At the DFT-r2SCAN level, an O atom (bonded to 1 Ga and 2 Zn; 2.76 Å from the defect) at interstitial H (charge -1; as a hydroxyl; nearest metals Zn at 2.5 Å, Ga at 2.7 Å, Zn at 2.7 Å, In at 2.8 Å and Zn at 2.8 Å) in amorphous InGaZnO$_4$ (remark: such values missed their lab check; a learned potential made the glass; metals trap two of the electrons, and in HSE06 such forms are almost never as stable as charge +1; includes a lasting rearrangement of the glass) shows a ¹⁷O C_Q of 5.91 MHz and an electric field gradient asymmetry parameter of 0.64.